{"formula": "Ga4AlP5", "sg": "Imm2", "case": "(100) surface, 5.8 Å film", "xc": "PET-MAD-S 1.6 (machine-learned potential)", "surface energy γ [J/m²]": 1.0}
{"formula": "fcc Ag", "case": "(111) face, 16.4 Å film", "measured": "Ag (Fm-3m): mean surface energy 1.12 J/m² (solid at melting point)", "xc": "r2SCAN+SOC", "surface energy γ [J/m²]": 0.9}
{"formula": "Zn3SSe2", "sg": "Cmc21, orthorhombic", "case": "(100) face, 5.9 Å film", "xc": "Stillinger-Weber (force field)", "surface energy γ [J/m²]": 1.0}
{"formula": "TaSi2", "sg": "I4/mmm, tetragonal", "case": "(001) face, 4.1 Å film", "xc": "PBE", "remark": "doubtful: it includes the strain energy of another functional's geometry", "surface energy γ [J/m²]": 2.0}
{"formula": "wurtzite GaP", "sg": "P63mc, hexagonal", "case": "(11-20) face, 3.8 Å film", "measured": "GaP (F-43m): surface energy 2 J/m² (single crystal, (111) face, indentation bend fracture)", "xc": "PBEsol+D3(BJ)", "surface energy γ [J/m²]": 0.9}
{"formula": "xenotime-type ScPO4", "case": "(110) face, 4.7 Å film", "xc": "PET-OMAD-S (machine-learned potential)", "surface energy γ [J/m²]": 0.9}
{"formula": "In3AsSb2", "sg": "I-4m2, tetragonal", "case": "(100) face, 4.5 Å film", "xc": "LAK", "remark": "doubtful: it includes the strain energy of another functional's geometry", "surface energy γ [J/m²]": 0.4}
{"formula": "β-FeB", "sg": "Pnma", "case": "(001) surface, 8.0 Å film", "xc": "PBE", "surface energy γ [J/m²]": 2.7}
{"formula": "YAuZn4", "sg": "P6/mmm, hexagonal", "case": "(11-20) face, 4.4 Å film", "xc": "PET-OMAD-S (machine-learned potential)", "surface energy γ [J/m²]": 1.1}
{"formula": "3R-CaSi2", "sg": "R-3m, rhombohedral", "case": "(11-20) face, 3.8 Å film", "xc": "r2SCAN", "surface energy γ [J/m²]": 1.0}
{"formula": "K2MoCl6", "sg": "Fm-3m, cubic", "case": "(111) face, 11.2 Å film", "xc": "revPBE", "remark": "doubtful: it includes the strain energy of another functional's geometry", "surface energy γ [J/m²]": 0.0}
{"formula": "zinc-blende GaAs", "sg": "F-43m", "case": "(110) surface, 16.0 Å film", "measured": "surface energy 0.76 J/m² (single crystal, (110) face, double cantilever beam)", "xc": "r2SCAN", "surface energy γ [J/m²]": 0.7}
{"formula": "NbMo", "sg": "Cmmm, orthorhombic", "case": "(010) face, 13.8 Å film", "xc": "SevenNet-0 (machine-learned potential)", "surface energy γ [J/m²]": 2.4}
{"formula": "Pb2SnS2Se", "sg": "P3m1, trigonal", "case": "(11-20) face, 6.4 Å film", "xc": "WC", "remark": "doubtful: it includes the strain energy of another functional's geometry", "surface energy γ [J/m²]": 0.6}
{"formula": "In2NP", "sg": "Pmn21, orthorhombic", "case": "(100) face, 5.7 Å film", "xc": "PBEsol", "surface energy γ [J/m²]": 0.9}
{"formula": "ordered Hf0.5Ti0.5GeSi", "sg": "C2, monoclinic", "case": "(100) face, 4.3 Å film", "xc": "MACE-MPA-0 (machine-learned potential)", "surface energy γ [J/m²]": 1.2}